Calculated properties

According to PET-MAD-S 1.6 (machine-learned potential), Al-site Pb in LaYAgAl [P4mm, #99] (1 in 8) has a substitution energy of -0.3 eV.
According to DFT (PBEsol), Nb substituting for Cu in L12 PdCu3 [Pm-3m] (1 in 24) has a substitution energy of -0.2 eV.
According to r2SCAN meta-GGA, Ba-site La in BaCuAs [P213, #198] (1 in 16) has a substitution energy of 0.4 eV.
At the HSE06 hybrid DFT level, S-site P (site 1 of 3) in ordered PbS0.5Se0.5 [Pm, #6] (1 in 12) (remark: doubtful) shows a substitution energy of 1.8 eV.
According to OFR2, Ta substituting for Sc (10-fold site) in Sc3FeSi3 [C2/m] (1 in 18) (remark: doubtful: it includes the strain energy of another functional's geometry) has a substitution energy of 0.8 eV.
According to r2SCAN meta-GGA, Ge-site Si in Ag2ZnGeTe4 [I-4, #82] (1 in 4) has a substitution energy of -0.1 eV.
According to DFT-LDA, In substituting for Sn in CaSnF6 [Fm-3m] (1 in 4) (remark: doubtful: it includes the strain energy of another functional's geometry) has a substitution energy of 4.4 eV.
According to r²SCAN+SOC, Ta-site Mo (site 1 of 3) in Ta5In [C2/m, #12] (1 in 20) (remark: doubtful: it includes the strain energy of another functional's geometry) has a substitution energy of -0.1 eV.